Simulation summary

A C atom (bonded to 2 F and C, and to Ta of the surface; C-F 1.38 to 1.42 Å, C-C 1.53 Å, C-surface Ta 2.27 Å) of intact adsorbed hexafluorobutadiene on bare cubic TaN(100), distorted (coverage 0.65 per nm²) was studied in r2SCAN+rVV10 (remark: the thin slab distorts; the surface is metastable, as it has a lower form; at best metastable, as a reacted form is lower), where its height h above the top non-H atom of the adsorbate-free slab equals 1.6 Å.
Within r2SCAN+rVV10, an F atom (in C4F5; bonded to C; F-C 1.36 Å) of reacted hexafluorobutadiene (split into C4F5 (on O) and F (on Hf)) on aminated monoclinic HfO2(001) slab with 3.8 NH2 and 3.8 OH per nm², both in bridge sites (adsorbed at an areal density of 0.95/nm²) (remark: the surface is metastable, as it has a lower form; other products may be lower) is found to have a height h above the top non-H atom of the adsorbate-free slab of 2.7 Å.
A C atom (in a molecule with no bond to the surface; bonded to O and 3 C; C-O 1.43 Å, C-C 1.52 to 1.53 Å; one of 3 alike) of intact adsorbed Hf(OtBu)4 on (0001)-oriented β-Si3N4 with surface concentrations of 6.0 × 10¹⁴ NH2/cm² and 6.0 × 10¹⁴ NH/cm² (adsorbed at an areal density of 0.67/nm²) was studied in r2SCAN+rVV10, where its height h above the top non-H atom of the adsorbate-free slab equals 3.3 Å.